Q: What does r2SCAN meta-GGA give for the (150) surface plane of CuSbSe2 (space group Cmc21)?
A: The surface energy σ is 0.20 J m⁻².

Task: estimate the r2SCAN meta-GGA result for the (001) surface plane of Mn-Cu-Al compound Mn2CuAl (space group P4/mmm).
Answer: surface energy σ 1.90 J m⁻²

Q: What does r2SCAN meta-GGA give for the (110) surface plane of cubic perovskite LaAlO3?
A: The surface energy σ is 1.65 J m⁻².

Q: What does r2SCAN meta-GGA give for the (10-12) surface plane of Fe4GeO8 (space group P63mc) (remark: may be polar)?
A: The surface energy σ is 1.02 J m⁻².

Task: estimate the r2SCAN meta-GGA result for the (102) surface plane of Nb4V12BeSiB8 (space group P4/mcc).
Answer: surface energy σ 3.32 J m⁻²

Q: What does r2SCAN meta-GGA give for the (001) surface of MgB2C4 (space group C2/c)?
A: The surface energy σ is 1.26 J m⁻².

Q: What does r2SCAN meta-GGA give for the (011) surface plane of MgVSiO4 (space group Imma) (remark: may be polar)?
A: The surface energy σ is 2.06 J m⁻².

Task: estimate the r2SCAN meta-GGA result for the (310) surface plane of manganese technetium oxide (MnTc3O8) (space group C2/m).
Answer: surface energy σ 1.62 J m⁻²

Task: estimate the r2SCAN meta-GGA result for the (01-12) surface plane of calcium rhodium fluoride (CaRhF6) (space group R-3).
Answer: surface energy σ 0.30 J m⁻²

Task: estimate the r2SCAN+rVV10 result for the (11-20) surface of AsF5 (space group R32).
Answer: surface energy σ 0.10 J m⁻²

Q: What does r2SCAN+rVV10 give for the (100) surface of Al2SiTe (space group I-42d)?
A: The surface energy σ is 0.91 J m⁻².

Q: What does r2SCAN meta-GGA give for the (001) surface plane of manganese chromium vanadium telluride (MnCr2VTe6) (space group I41/amd)?
A: The surface energy σ is 0.34 J m⁻².